{"compound": "gaseous CHF2Cl", "system": "name: chlorodifluoromethane", "method": "CCSD(T)//ωB97X-D3(BJ)", "remark": "not checked against measurements", "AEA (anion consists of loosely bound fragments) [eV]": 0.45}
{"compound": "gaseous TiI4", "system": "name: titanium tetraiodide", "method": "ωB97M-V//ωB97X-D3(BJ)", "remark": "not checked against measurements; unsure, as CCSD(T) disagrees", "adiabatic electron affinity Eea [eV]": 3.53}